DFT results

Formula	Symmetry	System	Method	Remark	Result
AgAlO2	P63/mmc	(11-20) surface, 5.8 Å film	DFT (PBEsol)	-	electron affinity (EA) 3.80 eV
trigonal yttrium(III) fluoride(10-10) surface	#164	6.8 Å thick layer	DFT (PBE)	-	electron affinity (EA) 1.52 eV
LaScTa2O8	Cm	neutral O vacancy (site 4 of 8), 24-atom cell, from the pure elements	SevenNet-l3i5 (machine-learned potential)	-	formation enthalpy 5.93 eV
intermetallic MgBi	-	slab cut parallel to the (11-20) plane, around 9 Å in thickness	DFT (PBEsol)	-	workfunction 3.64 eV
orthorhombic Al2 As3 Ga2 Sb1	#25	-	PBE+D3	doubtful	harmonic mean of the directional hole effective masses 0.131 m0
orthorhombic chromium nickel telluride CrNiTe2(010) surface	#44	11.4 Å thick layer	SevenNet-l3i5 (machine-learned potential)	-	surface energy 0.66 J/m^2
monoclinic Al1 As4 Ga2 In2 Sb1	#8	-	MACE-MPA-0 (machine-learned potential)	-	formation energy per atom -0.27 eV per atom
high-temperature clinoenstatite (MgSiO3)	C2/c	(001) surface, 5.0 Å film	DFT (PBE)	-	ionization energy 5.75 eV